1. Cs$_{2}$BrCl (space group #225): PBE+D3(BJ) electron band mass 0.33 m₀
2. AlB5N6 (space group R3), neutral B vacancy (site 1 of 3), 48-atom cell: PBEsol net magnetic moment of the simulation cell (spin only) 1.044 μ_B, maximum spin magnetic moment on a single atom 0.233 μ_B
3. Sn4S5Se3 (space group P1), I substituting for Se (site 1 of 3), 1 in 6: MACE-MPA-0+D3(BJ) (machine-learned potential) substitution energy -0.30 eV
4. Zn3Cd2HgS6 (space group P1): Stillinger-Weber (force field) volume 22.3 Å³ per atom
5. Pd$_{4}$S (space group #114), (100)-oriented surface, 7.8 Å film: PBE density of electronic states g(E) within roughly 0.2 eV on either side of the Fermi level 0.744 states/eV per atom
6. Al$_{2}$Ba$_{3}$Si$_{2}$ (space group #71), (010)-oriented surface, 5.0 Å film: PBEsol density of electronic states g(E) within roughly 0.2 eV on either side of the Fermi level 1.018 states/eV per atom
7. Ga$_{2}$CuLiS$_{4}$ (space group #121), neutral Cu antisite on the Ga site (CuGa), 32-atom cell: LDA (remark: doubtful) net magnetic moment of the simulation cell (spin only) 0.332 μ_B, maximum spin magnetic moment on a single atom 0.057 μ_B
8. ScYN$_{2}$ (space group #123), (110)-oriented surface, 11.7 Å film: HSE03 electron affinity χ 2.82 eV